Computed values

LiCu3V4O12 (space group R3) / DFT (r2SCAN) / ΔE$_f$: -2.07 eV per atom
beta-strontium cyanamide / r2SCAN+rVV10 / ΔE$_f$: -1.01 eV per atom; vs lab value: SrCN2 (phase not stated): formation enthalpy = -0.786 eV/atom (298 K)
Gd2Sc2OsCl4 (space group C2/c) / DFT (r2SCAN) / ΔE$_f$: -1.70 eV per atom
RbIrTaO$_6$ (space group Imm2, No. 44) / r2SCAN+rVV10 / ΔE$_f$: -1.92 eV per atom